Calculated properties

When Au$_{2}$In$_{3}$ (space group P-3m1, No. 164) is calculated with r²SCAN, the ρ is 10.55 g cm⁻³, the ΔE vs. competing phases is 69 meV atom⁻¹, the E$_{coh}$ is 3.04 eV per atom and the density of states at the Fermi level is 0.34 per eV per atom.

When ZnIn$_{2}$Ga$_{2}$As$_{4}$Te (space group R3m, No. 160) is calculated with r2SCAN+rVV10, the ρ is 5.53 g cm⁻³, the ΔE vs. competing phases is 41 meV atom⁻¹ and the E$_{coh}$ is 3.17 eV per atom.

We ran r²SCAN on Cs$_{4}$RbSiBiAs$_{2}$ (space group P2$_{1}$/m, No. 11) and found that its ρ is 4.34 g cm⁻³, its ΔE vs. competing phases is 22 meV atom⁻¹ and its E$_{coh}$ is 2.33 eV per atom.

When Mn$_{3}$Al$_{18}$C$_{11}$ (space group P2/c, No. 13) is calculated with r²SCAN, the ρ is 3.35 g cm⁻³, the ΔE vs. competing phases is 54 meV atom⁻¹, the E$_{coh}$ is 5.13 eV per atom and the density of states at the Fermi level is 0.13 per eV per atom.

We ran r2SCAN+rVV10 on RhSiSe (space group P213) and found that its ρ is 6.83 g cm⁻³, its ΔE vs. competing phases is 267 meV atom⁻¹, its E$_{coh}$ is 4.86 eV per atom and its density of states at the Fermi level is 0.82 per eV per atom.

We ran r²SCAN on Nb$_{5}$TcNi$_{2}$B$_{6}$ (space group Cm, No. 8) and found that its ρ is 8.07 g cm⁻³, its ΔE vs. competing phases is 21 meV atom⁻¹, its E$_{coh}$ is 6.76 eV per atom and its density of states at the Fermi level is 0.47 per eV per atom.

When Sr2MgTeO6 (space group R-3m) is calculated with r²SCAN, the ρ is 5.41 g cm⁻³, the ΔE vs. competing phases is 79 meV atom⁻¹ and the E$_{coh}$ is 4.93 eV per atom.

When YAB (YAl$_{3}$(BO$_{3}$)$_{4}$) (space group R32, No. 155) is calculated with r2SCAN+rVV10, the ρ is 3.76 g cm⁻³, the ΔE vs. competing phases is -16 meV atom⁻¹ and the E$_{coh}$ is 6.88 eV per atom. Experimentally, it has a density of 3.72 g/cm³ (huntite type, single crystal).

When RaNbO$_{3}$ (space group P6$_{3}$/mmc, No. 194) is calculated with r²SCAN, the ρ is 8.29 g cm⁻³, the ΔE vs. competing phases is 19 meV atom⁻¹, the E$_{coh}$ is 6.28 eV per atom and the density of states at the Fermi level is 0.24 per eV per atom.

We ran r²SCAN on Ca$_{2}$SnGeTe$_{4}$ (space group Cm, No. 8) and found that its ρ is 5.05 g cm⁻³, its ΔE vs. competing phases is 27 meV atom⁻¹ and its E$_{coh}$ is 3.57 eV per atom.

When Sm$_{3}$Pd$_{8}$Sb$_{4}$ (space group Fm-3m, No. 225) is calculated with r²SCAN, the ρ is 10.12 g cm⁻³, the ΔE vs. competing phases is 21 meV atom⁻¹ and the density of states at the Fermi level is 0.62 per eV per atom.

When Ba$_{2}$ScGaO$_{5}$ (space group Imma, No. 74) is calculated with r²SCAN, the ρ is 5.67 g cm⁻³, the ΔE vs. competing phases is 11 meV atom⁻¹ and the E$_{coh}$ is 5.83 eV per atom.

We ran r2SCAN+U on TlCuO (space group Cccm, No. 66) and found that its ρ is 7.97 g cm⁻³ and its ΔE vs. competing phases is 12 meV atom⁻¹.

We ran r2SCAN+D4 on MoC2 (space group P63/mmc) and found that its ρ is 7.00 g cm⁻³, its ΔE vs. competing phases is 931 meV atom⁻¹ and its density of states at the Fermi level is 0.44 per eV per atom.

When Si(SeO$_{3}$)$_{2}$ (space group P2$_{1}$/c, No. 14) is calculated with r²SCAN, the ρ is 4.31 g cm⁻³, the ΔE vs. competing phases is 54 meV atom⁻¹ and the E$_{coh}$ is 4.40 eV per atom.

When Cu2Te (space group C2/m) is calculated with r²SCAN, the ρ is 7.14 g cm⁻³, the ΔE vs. competing phases is 12 meV atom⁻¹, the E$_{coh}$ is 3.42 eV per atom and the density of states at the Fermi level is 0.23 per eV per atom. Experiment gives Cu2Te (hexagonal, P6/mmm) a density of 7.27 g/cm³. Experiment gives Cu2Te (phase not stated) a cohesive energy of 3.18 eV per atom (heats of formation).

We ran r²SCAN on CrFeB8 (space group P21212) and found that its ρ is 4.43 g cm⁻³, its ΔE vs. competing phases is 13 meV atom⁻¹, its E$_{coh}$ is 5.92 eV per atom and its density of states at the Fermi level is 0.12 per eV per atom.

When GaAlTe$_{5}$ (space group I-4, No. 82) is calculated with r2SCAN+rVV10, the ρ is 5.51 g cm⁻³, the ΔE vs. competing phases is 1 meV atom⁻¹ and the E$_{coh}$ is 3.09 eV per atom.

We ran r2SCAN+rVV10 on Pb4SbP3 (space group P-3) and found that its ρ is 7.08 g cm⁻³, its ΔE vs. competing phases is 3 meV atom⁻¹ and its E$_{coh}$ is 3.27 eV per atom.

When ScHfIrPtSb2 (space group P3m1) is calculated with r2SCAN+rVV10, the ρ is 11.32 g cm⁻³, the ΔE vs. competing phases is 8 meV atom⁻¹ and the E$_{coh}$ is 6.19 eV per atom.

When ZrSnO$_{4}$ (space group Pc, No. 7) is calculated with r²SCAN, the ρ is 6.41 g cm⁻³ and the E$_{coh}$ is 6.15 eV per atom.

We ran r2SCAN+U on Cs$_{2}$Mo$_{4}$O$_{13}$ (space group R3, No. 146) and found that its ρ is 4.47 g cm⁻³ and its ΔE vs. competing phases is 11 meV atom⁻¹.

When Cs3K3Pd2PtC6 (space group Cm) is calculated with r²SCAN, the ρ is 4.14 g cm⁻³, the ΔE vs. competing phases is 12 meV atom⁻¹ and the E$_{coh}$ is 4.37 eV per atom.

We ran r²SCAN on In$_{2}$SbTe (space group P4/mmm, No. 123) and found that its ρ is 6.85 g cm⁻³, its ΔE vs. competing phases is 115 meV atom⁻¹, its E$_{coh}$ is 2.65 eV per atom and its density of states at the Fermi level is 0.32 per eV per atom.

We ran r²SCAN on BaYAlTiO6 (space group Pc) and found that its ρ is 5.61 g cm⁻³, its ΔE vs. competing phases is 60 meV atom⁻¹ and its E$_{coh}$ is 6.61 eV per atom.

We ran r2SCAN+rVV10 on TmAgTe2 (space group No. 164) and found that its ρ is 7.99 g cm⁻³ and its ΔE vs. competing phases is 5 meV atom⁻¹. Measurements on TmAgTe2 (trigonal, CuScS2 type, P3m1) find a density of 7.93 g/cm³ (X-ray).

We ran optB86b-vdW on Hf$_{2}$MoTe$_{2}$ (space group I4/mmm, No. 139) and found that its ρ is 10.20 g cm⁻³, its ΔE vs. competing phases is 35 meV atom⁻¹ and its density of states at the Fermi level is 0.50 per eV per atom.

When Hf$_{7}$TiO$_{16}$ (space group P1, No. 1) is calculated with r²SCAN, the ρ is 9.78 g cm⁻³, the ΔE vs. competing phases is 38 meV atom⁻¹ and the E$_{coh}$ is 7.65 eV per atom.

When RbK2Au3P2 (space group R-3m) is calculated with r2SCAN+rVV10, the ρ is 6.42 g cm⁻³, the ΔE vs. competing phases is -13 meV atom⁻¹ and the E$_{coh}$ is 3.21 eV per atom.

When CuFeO(PO$_{4}$) (space group Pnma, No. 62) is calculated with r2SCAN+U, the ρ is 4.40 g cm⁻³ and the ΔE vs. competing phases is -13 meV atom⁻¹.

When Nb6PtGe (space group Pm-3) is calculated with r²SCAN, the ρ is 9.97 g cm⁻³, the ΔE vs. competing phases is 63 meV atom⁻¹, the E$_{coh}$ is 6.39 eV per atom and the density of states at the Fermi level is 1.21 per eV per atom.

We ran r²SCAN on Ba$_{2}$Pb$_{2}$Ti$_{3}$O$_{10}$ (space group Fmm2, No. 42) and found that its ρ is 7.07 g cm⁻³, its ΔE vs. competing phases is 33 meV atom⁻¹ and its E$_{coh}$ is 5.94 eV per atom.